MoOI₂(ads) → MoOI(ads) + I(ads) on Si-terminated Mo₃Si(110) by optB88-vdW//rev-vdW-DF2 (remark: this method puts whole depositions too far uphill) → reaction energy for separately adsorbed reactants and products 0.26 eV
C–H scission step C5H5(a) → cyclo[CCHCHCHCH](a) + H(a) on the RhAl(110) slab with Al/Rh termination by RPBE//rev-vdW-DF2 (remark: not checked against measurements) → reaction energy for separately adsorbed reactants and products 0.54 eV
Co(CH₂CHCH₂)(CO)₃* → Co(CO)₃* + CH₂CHCH₂* on Si-terminated CoSi₂(111) by r²SCAN+rVV10//rev-vdW-DF2 (remark: this method puts whole depositions too far uphill; an adsorbed state has a lower form, perhaps behind a barrier) → reaction energy for separately adsorbed reactants and products -1.95 eV
a-SiO₂ with a surface OH coverage of 4.1 per nm², reaction [C2H2N3]* + HfCl4 → Cl* + [C2H2N3]HfCl3 at a full inhibitor layer of 1,2,4-triazole (bound by triazole + OH* → C2H2N3* + H2O; 3.4 per nm²), 1.45 nm² cell by HSE06-D3(BJ)//r²SCAN+rVV10 (remark: not checked against measurements; one patch of a glass that a learned potential made; the slab has a lower form) → reaction energy from the separated reactants to the adsorbed products -0.79 eV, reaction energy including product desorption, relative to the separated reactants 0.21 eV
elementary step Al(N(CH₃)₂)Br* → AlBr* + N(CH₃)₂* over γ-TiAl(110) with Al termination by rev-vdW-DF2 (remark: this method puts whole depositions too far uphill) → reaction energy for separately adsorbed reactants and products 0.42 eV
bond scission of adsorbed CH₃C(C)C that gives CH₂C(C)C* and H* on ruthenium (10-15) by RPBE//rev-vdW-DF2 (remark: not checked against measurements) → reaction energy for separately adsorbed reactants and products 0.03 eV
bare m-ZrO₂(-111), reaction HfCl3* → HfCl2* + Cl* (further dissociation; following HfCl4 → HfCl3* + Cl*; the grafted Hf is bonded to two O of the surface), 1.33 nm² cell by rev-vdW-DF2//r²SCAN+rVV10 (remark: not checked against measurements) → energy change of the reaction 0.60 eV, ΔEr (product at best site found) 0.49 eV
decomposition of adsorbed CHCCCHCHC to adsorbed CCHCHC and adsorbed CHC on the Ir(211) surface by optB88-vdW//rev-vdW-DF2 (remark: not checked against measurements) → reaction energy for separately adsorbed reactants and products -0.30 eV
clean (111) facet of Pt, reaction aniline → NHPh* + H* (by N-H scission), 1.07 nm² cell by optB88-vdW//r²SCAN+rVV10 (remark: not checked against measurements; its electronic state is in doubt) → reaction energy from the separated reactants to the adsorbed products -1.27 eV
Si₀.₅Ge₀.₅(100)-(2×1) with its dimer atoms each bearing one H, etch step H(g) → H (on the site's own Si), with the surface's Ge-Si (the named bond) parted (the first reaction of H• near the Si-Ge back bond of (*Ge)2SiH2; once the site has reacted with 1 H2), at a site where one Si atom starts bonded to H at 1.49, H at 1.49, Ge at 2.38, Ge at 2.38 Å, 1.22 nm² cell by rev-vdW-DF2//r²SCAN+rVV10 (remark: not checked against measurements; one random arrangement of the alloy) → energy change from the separated reactants to the product -1.40 eV
a-Si₃N₄ surface at coverages of 4.3 nm⁻² for F and 4.3 nm⁻² for NH, reaction Ru(tmm)(CO)3 → RuC7H6O3* (in which the surface's Si-N bond parts; Ru(tmm)(CO)3 = tricarbonyl(trimethylenemethane)ruthenium), 1.16 nm² cell by HSE06-D3(BJ)//r²SCAN+rVV10 (remark: not checked against measurements; its edge-sharing tetrahedra may be unusually reactive; one patch of a glass that a learned potential made; the slab has a lower form) → reaction energy from the separated reactants to the adsorbed products -0.29 eV
reaction Ta(N(CH3)2)N* → Ta(N(CH3)2)* + N* on N-terminated ε-TaN(10-11) by rev-vdW-DF2 (remark: this method puts whole depositions too far uphill) → reaction energy for separately adsorbed reactants and products 1.07 eV